Relaxed structures from a DFT study of MgZnO2 (Pmc21) with Zr on 6.25% of the Mg sites (1.3×10²¹ cm⁻³); ordered alloy, periodic array of neutral dopants, at the undoped r2SCAN lattice

They can include metastable forms, forms that only their symmetry keeps from distorting, and reference structures, such as a clean host or a free molecule. Many lattices were held, and may come from another functional.

A doped cell (15 Mg, 32 O, 16 Zn and 1 Zr atoms), relaxed in r2SCAN on the undoped crystal's lattice:
64
Lattice="6.5291 5.614 5.1527 -6.5291 -5.614 5.1527 6.5291 -5.614 -5.1527" pbc="T T T"
Mg 3.262 -6.581 -2.572
Zn 4.832 -3.721 -2.46
Zn 8.226 -3.721 -2.46
O 6.529 -4.719 -2.113
O 3.241 -4.72 -1.955
Mg 6.529 -4.66 -0.084
Zn 1.651 -7.393 -0.017
Mg 0 -4.669 0.017
Mg 3.264 -4.679 0.011
Zn 1.717 -1.943 -0.021
Zn 4.911 -1.857 0.017
Zn 8.147 -1.857 0.017
Zr 0 -10.292 0.107
O 1.679 -9.36 0.603
O 0 -6.544 0.627
O 3.275 -6.534 0.626
O 1.635 -3.779 0.601
O 4.912 -3.77 0.554
O 8.146 -3.77 0.554
O 3.259 -0.909 0.615
O 6.529 -0.902 0.615
O 9.799 -0.909 0.615
O 0 -0.97 0.651
Zn 4.844 -3.728 2.521
Zn 8.214 -3.728 2.521
Mg -3.276 -6.573 2.587
Mg 0 -6.568 2.597
Mg 3.276 -6.573 2.587
Zn -1.634 -3.773 2.589
Zn 1.634 -3.773 2.589
Mg 3.267 -0.967 2.58
Mg 6.529 -0.96 2.575
Zn 4.919 1.85 2.592
Zn 8.14 1.85 2.592
Mg 0 -1.043 2.668
O -1.64 -7.46 3.173
O 1.64 -7.46 3.173
O -3.281 -4.71 3.197
O 0 -4.704 3.194
O 3.281 -4.71 3.197
O -1.656 -1.889 3.17
O 1.656 -1.889 3.17
O 4.903 -1.88 3.165
O 8.155 -1.88 3.165
O 3.288 0.894 3.197
O 6.529 0.893 3.209
O 6.529 -4.752 3.269
Mg -3.187 -4.673 5.15
Mg 3.187 -4.673 5.15
Zn 4.878 -1.779 5.136
Zn 4.812 3.671 5.131
Mg 0 -4.654 5.159
Zn -1.64 -1.876 5.157
Zn 1.64 -1.876 5.157
Mg 3.265 0.935 5.164
O 0 -0.895 5.708
O -1.613 -3.745 5.759
O 1.613 -3.745 5.759
O 4.85 -3.746 5.755
O 3.254 -0.92 5.779
O 4.894 1.835 5.753
Mg 0 -1.011 7.66
O -1.618 -1.865 8.318
O 1.618 -1.865 8.318
